{"compound": "α-Fe2O3", "space_group": "R-3c", "system": "start: r²SCAN", "method": "spin-polarised G0W0 from r²SCAN", "E(lowest empty d) − E_CBM (G0W0, r2SCAN starting point) [eV]": 0.00}
{"compound": "cubic perovskite AgF3Ni", "system": "start: r²SCAN", "method": "spin-polarised G0W0 from r²SCAN", "E(lowest empty d) − E_CBM (G0W0, r2SCAN starting point) [eV]": 2.70}
{"compound": "double perovskite Ba2MnMoO6", "space_group": "Fm-3m, No. 225", "system": "start: r²SCAN", "method": "spin-polarised G0W0 from r²SCAN", "E(lowest empty d) − E_CBM (G0W0, r2SCAN starting point) [eV]": 0.00}
{"compound": "CrSbO4", "space_group": "Cmmm", "system": "start: r²SCAN", "method": "spin-polarised G0W0 from r²SCAN", "E(lowest empty d) − E_CBM (G0W0, r2SCAN starting point) [eV]": 0.02}